Computed values

According to DFT (r2SCAN), an O atom (bonded to 3 In; 3.59 Å from the defect) at an O vacancy holding two H (charge +2; as one H on metal and a hydroxyl; the missing O was bonded to 2 Ga and 1 Zn; nearest metals Ga at 1.8 Å, Zn at 2.0 Å, Ga at 2.7 Å, Zn at 3.1 Å and Zn at 3.6 Å) in InGaZnO₄ in a low-density amorphous state at 5.24 g/cm³ (remark: such values missed their lab check; a learned potential made the glass) has a ¹⁷O C_Q of 5.71 MHz and a ηQ of 0.16. According to HSE06 ΔSCF on r2SCAN+rVV10 geometries, a C atom (in C12H29HfN3; bonded to 3 H and C; one of 6 alike) of the adsorbed product of the step O-Hf(NEt2)3* + H → O-Hf(NEt2)2(NEtCHMe)* + H2 (earlier: Hf(NEt2)4 binds at O-H and loses NEt2 as HNEt2) on (101) face of alpha-cristobalite SiO₂ carrying 4.9 hydroxyls per square nanometre as single silanols (coverage 0.61 per nm²) (remark: not checked against measurements; the product may have lower forms) has a core-level C 1s binding-energy shift (relative to C bonded to 3 H and C in gaseous Hf(NEt2)4) of -0.06 eV.